Computed values

At the r²SCAN+rVV10 level, C14H30N8O4Pt (space group P-1) shows a stiffness coefficient c45 of -0.3 GPa, a stiffness coefficient c46 of -5.1 GPa and a stiffness coefficient c56 of -0.3 GPa.

At the r2SCAN level, Hf₄Rh₇Si₆ (space group No. 229) shows a stiffness coefficient c11 of 319 GPa, a stiffness coefficient c12 of 152 GPa and a stiffness coefficient c44 of 123 GPa.

According to r2SCAN, Cu₄Ge₂ScSi₂Y₂ (space group No. 71) has a stiffness coefficient c44 of 79.5 GPa, a stiffness coefficient c55 of 77.5 GPa and a stiffness coefficient c66 of 99.0 GPa.

According to r2SCAN, CoGe₂RhY (space group No. 119) has a stiffness coefficient c11 of 196 GPa, a stiffness coefficient c12 of 71.1 GPa, a stiffness coefficient c13 of 102 GPa, a stiffness coefficient c33 of 210 GPa, a stiffness coefficient c44 of 69.1 GPa and a stiffness coefficient c66 of 49.4 GPa.

According to r²SCAN+rVV10, Bi₃MnRh (space group No. 65) has a stiffness coefficient c11 of 114 GPa, a stiffness coefficient c12 of 31.6 GPa, a stiffness coefficient c13 of 57.9 GPa, a stiffness coefficient c22 of 50.7 GPa, a stiffness coefficient c23 of 20.6 GPa and a stiffness coefficient c33 of 83.6 GPa.

At the r2SCAN level, CrO₁₂W₃ (space group No. 1) shows a stiffness coefficient c11 of 84.1 GPa, a stiffness coefficient c12 of 7.1 GPa, a stiffness coefficient c13 of 6.0 GPa, a stiffness coefficient c22 of 119 GPa, a stiffness coefficient c23 of 49.1 GPa and a stiffness coefficient c33 of 136 GPa.

According to r2SCAN, monoclinic wolframite NbO₄Sc has a stiffness coefficient c11 of 291 GPa, a stiffness coefficient c12 of 148 GPa, a stiffness coefficient c13 of 157 GPa, a stiffness coefficient c22 of 241 GPa, a stiffness coefficient c23 of 97.2 GPa and a stiffness coefficient c33 of 309 GPa.

At the r2SCAN level, AlHfZn₂Zr (space group No. 38) shows a stiffness coefficient c44 of 91.6 GPa, a stiffness coefficient c55 of 68.7 GPa and a stiffness coefficient c66 of 95.3 GPa.

At the r2SCAN level, Mn₅NaS₈ (space group No. 1) shows a stiffness coefficient c44 of 28.7 GPa, a stiffness coefficient c55 of 26.1 GPa, a stiffness coefficient c66 of 12.1 GPa, a stiffness coefficient c14 of 2.8 GPa, a stiffness coefficient c15 of -8.7 GPa and a stiffness coefficient c16 of 7.9 GPa.

According to r²SCAN+rVV10, BrCl₂Y₂ (space group No. 12) has a stiffness coefficient c11 of 56.4 GPa, a stiffness coefficient c12 of 18.6 GPa, a stiffness coefficient c13 of 20.5 GPa, a stiffness coefficient c22 of 76.7 GPa, a stiffness coefficient c23 of 26.4 GPa and a stiffness coefficient c33 of 80.3 GPa.

According to r²SCAN+rVV10, GaInSe₅Sr₂ (space group No. 36) has a stiffness coefficient c44 of 21.9 GPa, a stiffness coefficient c55 of 33.2 GPa and a stiffness coefficient c66 of 26.3 GPa.

According to r2SCAN, Ba4Pt3O9 (space group P1) has a stiffness coefficient c24 of -0.9 GPa, a stiffness coefficient c25 of -1.8 GPa, a stiffness coefficient c26 of 0.2 GPa, a stiffness coefficient c34 of -2.4 GPa, a stiffness coefficient c35 of 1.0 GPa and a stiffness coefficient c36 of -0.4 GPa.

According to r2SCAN, AgBa₂O₆Te (space group No. 87) has a stiffness coefficient c11 of 199 GPa, a stiffness coefficient c12 of 78.8 GPa, a stiffness coefficient c13 of 80.6 GPa, a stiffness coefficient c33 of 122 GPa, a stiffness coefficient c44 of 31.7 GPa and a stiffness coefficient c66 of 46.4 GPa.

At the r2SCAN level, PdRh₃Zn₄ (space group No. 139) shows a stiffness coefficient c11 of 311 GPa, a stiffness coefficient c12 of 97.1 GPa, a stiffness coefficient c13 of 154 GPa, a stiffness coefficient c33 of 255 GPa, a stiffness coefficient c44 of 106 GPa and a stiffness coefficient c66 of 48.8 GPa.

According to r2SCAN, AlMnNi₆ (space group No. 123) has a stiffness coefficient c11 of 356 GPa, a stiffness coefficient c12 of 64.3 GPa, a stiffness coefficient c13 of 157 GPa, a stiffness coefficient c33 of 268 GPa, a stiffness coefficient c44 of 144 GPa and a stiffness coefficient c66 of 53.1 GPa.

According to r2SCAN, CaCuMg₃ (space group No. 65) has a stiffness coefficient c11 of 66.8 GPa, a stiffness coefficient c12 of 17.7 GPa, a stiffness coefficient c13 of 41.3 GPa, a stiffness coefficient c22 of 64.0 GPa, a stiffness coefficient c23 of 29.7 GPa and a stiffness coefficient c33 of 57.9 GPa.

At the r2SCAN level, Ge₄Lu₃ (space group No. 63) shows a stiffness coefficient c44 of 55.6 GPa, a stiffness coefficient c55 of 73.3 GPa and a stiffness coefficient c66 of 61.3 GPa.

At the r2SCAN level, Rb2ScF5 (space group C2/m) shows a stiffness coefficient c46 of 1.7 GPa.

At the r²SCAN+rVV10 level, FeNb₄Te₄ (space group No. 55) shows a stiffness coefficient c11 of 35.7 GPa, a stiffness coefficient c12 of 10.8 GPa, a stiffness coefficient c13 of 13.4 GPa, a stiffness coefficient c22 of 34.6 GPa, a stiffness coefficient c23 of 6.6 GPa and a stiffness coefficient c33 of 199 GPa.

According to r2SCAN, SrMg3Si2 (space group C2/m) has a stiffness coefficient c11 of 105 GPa, a stiffness coefficient c12 of 25.2 GPa, a stiffness coefficient c13 of 27.1 GPa, a stiffness coefficient c22 of 97.9 GPa, a stiffness coefficient c23 of 33.8 GPa and a stiffness coefficient c33 of 83.6 GPa.

At the r2SCAN level, ordered Mg₇Hf₀.₅Zr₀.₅ (space group No. 6) shows a stiffness coefficient c44 of 42.7 GPa, a stiffness coefficient c55 of 8.2 GPa, a stiffness coefficient c66 of 25.3 GPa, a stiffness coefficient c15 of 0.2 GPa, a stiffness coefficient c25 of 1.0 GPa and a stiffness coefficient c35 of -1.9 GPa.

According to r²SCAN+rVV10, La4PtSe3 (space group Cmmm) has a stiffness coefficient c11 of 114 GPa, a stiffness coefficient c12 of 34.1 GPa, a stiffness coefficient c13 of 70.5 GPa, a stiffness coefficient c22 of 128 GPa, a stiffness coefficient c23 of 33.2 GPa and a stiffness coefficient c33 of 120 GPa.

At the r2SCAN level, GeO₉PPr₃ (space group No. 14) shows a stiffness coefficient c46 of -4.1 GPa.

According to r2SCAN, Ca₂Sn₆Zn₃ (space group No. 63) has a stiffness coefficient c44 of 25.7 GPa, a stiffness coefficient c55 of 22.5 GPa and a stiffness coefficient c66 of 22.6 GPa.

At the r2SCAN level, BaCuB2O5 (space group C2) shows a stiffness coefficient c46 of -1.8 GPa.

At the r2SCAN level, C₂IrLa (space group No. 9) shows a stiffness coefficient c46 of 2.8 GPa.

At the r2SCAN level, MgZn7Se8 (space group F-43m) shows a stiffness coefficient c11 of 85.6 GPa, a stiffness coefficient c12 of 51.4 GPa and a stiffness coefficient c44 of 38.2 GPa.

According to r2SCAN, La2InN (space group Cmcm) has a stiffness coefficient c44 of 40.9 GPa, a stiffness coefficient c55 of 43.6 GPa and a stiffness coefficient c66 of 12.6 GPa.

At the r2SCAN level, CaF₆Zn₂ (space group No. 12) shows a stiffness coefficient c46 of 7.6 GPa.

According to r²SCAN+U, F₈LiSrW (space group No. 82) has a stiffness coefficient c11 of 79.6 GPa, a stiffness coefficient c12 of 32.1 GPa, a stiffness coefficient c13 of 38.4 GPa, a stiffness coefficient c33 of 100 GPa, a stiffness coefficient c44 of 15.4 GPa and a stiffness coefficient c66 of 8.2 GPa.

At the r2SCAN level, Pd₃S₄ (space group No. 227) shows a stiffness coefficient c11 of 151 GPa, a stiffness coefficient c12 of 95.0 GPa and a stiffness coefficient c44 of 28.9 GPa.

At the r²SCAN+rVV10 level, C₂F₆O₆S₂Zn (space group No. 148) shows a stiffness coefficient c11 of 44.1 GPa, a stiffness coefficient c12 of 4.7 GPa, a stiffness coefficient c13 of 10.2 GPa, a stiffness coefficient c33 of 45.1 GPa, a stiffness coefficient c44 of 8.9 GPa and a stiffness coefficient c14 of 0.2 GPa.